DFT results

- monoclinic (P21/c) HfO2 with Ba on 6.25% of the cation sites and Mo on 6.25% of the cation sites, stress-free, one quasi-random Hf28Ba2Mo2O64 cell: r²SCAN+rVV10 effective coordination number of O 3.0, mean bond length of O 2.093 Å
- Hf(OH) + O channel of gas-phase HfO(OH) dissociation: B2GP-PLYP-D3(BJ)//ωB97X-D3(BJ) (remark: not checked against measurements) bond dissociation energy at 0 K 7.50 eV
- elementary step CH2N* → CH2* + N* at the Co/Si-terminated (100) surface of CoSi: harmonic transition-state theory on r²SCAN+rVV10//rev-vdW-DF2 (remark: the same calculation in rev-vdW-DF2 missed its lab check on barriers; the energy of spin polarization is rev-vdW-DF2's; the slab's lower magnetic state isn't used) log10 of the backward rate constant in s⁻¹ (300 °C, per site at unit coverages) 3.6
- Pt(111), with a quarter layer of O in fcc hollows (2×2), etch step *Pt + *OH + HF(g) → *Pt-F + H2O(g) (HF turning OH into H2O; once the site has reacted with 1 HF), surface unit cell of 1.07 nm²: r²SCAN+rVV10 (remark: not checked against measurements; a lower path may exist; its electronic state is in doubt) activation barrier (from the adsorbed state) 0.09 eV, transition-state energy (relative to the separated reactants) -0.42 eV, reverse barrier (from the adsorbed products) 0.55 eV, overall barrier (largest rise from any state to a later one, desorption included) 1.47 eV
- the gas-phase dissociation CH2SiMe3⁺ (rearranged) → CH3Si(CH2)CH3 + CH3⁺, parent molecule: trimethylsilylmethyl radical: ωB97M-V//ωB97X-D3(BJ) (remark: not checked against measurements) dissociation energy at 0 K 5.70 eV
- bare MgO(100), surface O atom (bonded to H and 5 Mg; donating an H bond to F; 0.1 Å above the adsorbate-free surface's top heavy atom) beside reacted HF (split into F (on Mg) and H (on O)), coverage 0.71 per nm²: HSE06 ΔSCF on r²SCAN+rVV10 geometries (remark: its lab check passed, but had no case like this; other products may be lower) core-level O 1s binding energy (from the vacuum level of the adsorbate-free surface, calibrated to one measured line) 535.56 eV, core-level O 1s binding-energy shift (relative to the substrate's own line) 1.86 eV
- amorphous InGaZnO4 generated with a cooling rate of 3 K/ps, metal with a share of the trapped electrons at interstitial H (charge -1; with two electrons trapped on metals): LAK ΔSCF on r²SCAN geometries (remark: not checked against measurements; a learned potential made the glass; without the cell's charged background, about 0.2 eV higher per unit of positive charge; some sites may ionize in a larger cell; some sites aren't minima in HSE06; most sites include a lasting rearrangement of the glass; most sites are probably less stable than at charge +1) core-level In 3d binding-energy shift (relative to its element's mean in the defect-free film, mean over 28 sites where that is In) -0.47 eV, core-level In 3d binding-energy shift (relative to its element's mean in the defect-free film, lowest of 28 sites where that is In) -1.26 eV, core-level In 3d binding-energy shift (relative to its element's mean in the defect-free film, highest of 28 sites where that is In) -0.02 eV, core-level In 3d binding-energy shift (relative to its element's mean in the defect-free film, mean over the 6 sites where it's bonded to 3 O) -0.49 eV, core-level In 3d binding-energy shift (relative to its element's mean in the defect-free film, mean over the 16 sites where it's bonded to 4 O) -0.42 eV, core-level In 3d binding-energy shift (relative to its element's mean in the defect-free film, mean over the 6 sites where it's bonded to 5 O) -0.59 eV
- TiO2 glass, one Ar atom, most stable site in a single supercell, center 2.34 Å from the nearest unperturbed host atom, shortest guest–host distance d(Ar–O) = 2.63 Å: rev-vdW-DF2 on r²SCAN+rVV10 geometries (remark: not checked against measurements; a learned potential made the glass) solution energy (from the free gas, negative if bound) 1.21 eV
- bare AlAs(110) surface, reaction N (adatom) + As (top layer) → N (top layer) + As (adatom) (an adatom's exchange into the top layer), surface cell area 1.36 nm²: rev-vdW-DF2//r²SCAN+rVV10 (remark: not checked against measurements; a lower path may exist) activation barrier 0.22 eV, reverse barrier 1.38 eV
- α-quartz SiO2 (space group P3221), interstitial N, charge -2, spin 1/2, about C1 symmetry, nucleus: O with 2 Si at 1.59 to 1.62 Å, 3.1 Å from the atom with the most spin: r²SCAN on HSE06 geometries (remark: this charge is never the stable one) quadrupole coupling eQVzz/h of ¹⁷O -5.31 MHz, net spin on the atom (in its Voronoi cell) 0.005 electrons
- bcc-Mo Σ5 (001) twist grain boundary containing P, substitutional at Mo site, 1.01 solute atoms/nm²: r2SCAN shortest P-Mo distance 2.49 Å, Bader charge of the P solute -1.14 e, expansion normal to the boundary, relative to the clean one -0.02 Å
- gaseous IO, name: iodine monoxide: CCSD(T)//ωB97X-D3(BJ) adiabatic ionization energy 9.68 eV
- ScAl7N8 (space group Cm), interstitial Ni, an ordered alloy: HSE06 (remark: a lower state may be missing; this method missed its lab check) highest stable charge 2 e
- ZrF3(OH2) + F channel of gas-phase ZrF4(OH2) dissociation: B2GP-PLYP-D3(BJ)//ωB97X-D3(BJ) (remark: not checked against measurements) bond dissociation energy at 0 K 6.73 eV
- indium gallium oxide (amorphous, 3 In per 1 Ga), In atom (bonded to 6 O at 2.10 to 2.44 Å), pristine structure from quench run 4: r²SCAN with semicore states (remark: such values missed their lab check, which had only other elements; a learned potential made the glass) quadrupole coupling C_Q of ¹¹⁵In -133 MHz
- the gas-phase dissociation InCl2(Me-amd) → InCl(Me-amd) + Cl, Me-amd: N,N'-dimethylacetamidinato: r²SCAN-D4//ωB97X-D3(BJ) (remark: not checked against measurements) bond dissociation energy at 0 K 3.97 eV
- Si(OEt)4 adsorbed on hydroxylated monoclinic HfO2(-111), with 2.3 terminal OH, 2.3 bridging OH and 2.3 H2O per nm², intact molecule, surface coverage 0.76 nm^-2: HSE06-D3//r²SCAN+rVV10 (remark: not checked against measurements) adsorption energy (negative if bound) -1.44 eV
- OH-terminated amorphous Al2O3 (7.2 OH nm⁻²), isopropoxodimethylaluminium adsorbed on a full inhibitor layer of (dimethylamino)trimethylsilane (bound by SiMe3(NMe2) + H* → SiC3H9* + C2H7N; 2.7 per nm²), 1.11 nm² surface unit cell: transition-state theory on ωB97M-V//r²SCAN+rVV10 (remark: not checked against measurements; one patch of a glass that a learned potential made; the slab has a lower form; with estimated vibrations) Arrhenius activation energy of molecular desorption (250 °C) 1.38 eV, log10 of the rate constant of molecular desorption in s⁻¹ (150 °C) 6.7, log10 of the rate constant of molecular desorption in s⁻¹ (250 °C) 9.9, log10 of the rate constant of molecular desorption in s⁻¹ (350 °C) 12.0
- wurtzite AlN with Ca on 8.33% of the cation sites and Zr on 8.33% of the cation sites, stress-free, one quasi-random Al40Ca4Zr4N48 cell: HSE06 (remark: the same calculation in r2SCAN+rVV10 missed its lab check) electromechanical coupling kt² 9.7 %
- isolated Mo adatom on 2 ML of pseudomorphic Ag on Ru(0001): transition-state theory on RPBE (remark: not checked against measurements; a lower route may have been missed; a lower site may have been missed; the adatom is metastable, as it's lower once it enters or rearranges the surface; the added element's arrangement is assumed; the prefactor is assumed, and may be tenfold off; only a scale, as the barrier is under 3 kT) rate per path of exchange with a surface atom (400 °C) 8.7e+11 s⁻¹
- tetragonal WSi2 (space group I4/mmm), Si-site La: optB86b-vdW on r²SCAN geometries (remark: not checked against measurements; may not be converged with the cell's size) solution energy (against bulk La and bulk Si) 5.22 eV
- beta-Si3N4, Si-site Sb, N↑ − N↓ equivalent to 1 μB at q = 0 and 0 μB at q = -1, higher-lying local minimum at q = -1: HISS (remark: one charge is never the lowest (negative U); such values missed their lab check) emission width at 0 K (electron capture at charge 0) 0.56 eV, emission width at 0 K (hole capture at charge -1) 0.58 eV
- CaPtGe2 (space group Immm), r2SCAN structure, axes a < b < c: HSE06 product ρλ of resistivity and mean free path (constant mean free path, along a) 14.9 ×10⁻¹⁶ Ω m², product ρλ of resistivity and mean free path (constant mean free path, along b) 45.7 ×10⁻¹⁶ Ω m², product ρλ of resistivity and mean free path (constant mean free path, along c) 25.5 ×10⁻¹⁶ Ω m², product ρλ of resistivity and mean free path (constant mean free path, from the conductivity's mean over directions) 23.4 ×10⁻¹⁶ Ω m²
- the reaction Al(N(CH3)2)2(EtCp)* → Al(N(CH3)2)2* + (EtCp)* on Al/Co-terminated CoAl(110): harmonic transition-state theory on rev-vdW-DF2 (remark: this method missed its lab check on barriers) log10 of the forward rate constant in s⁻¹ (200 °C) 9.2, log10 of the forward rate constant in s⁻¹ (300 °C) 10.0, log10 of the forward rate constant in s⁻¹ (400 °C) 10.6, log10 of the backward rate constant in s⁻¹ (300 °C, per site at unit coverages) 6.8, log10 of the reaction probability per collision from the gas (300 °C) 0.0